Pb3Sn3STe5 [Pmmm] (+1.5% uniaxial strain along [001]) was studied in r²SCAN, where its energy relative to the unstrained cell equals 1.183 meV/atom and its uniaxial stress, positive in tension equals 0.795 GPa.
ordered Sn$_{0.25}$Ge$_{0.25}$Si$_{0.5}$O$_2$ [Cmm2, no. 35] (-3% uniaxial strain along [100]) was studied in SevenNet-l3i5+D3(BJ) (machine-learned potential), where its energy relative to the unstrained cell equals 11.63 meV/atom and its uniaxial stress, positive in tension equals -13.54 GPa.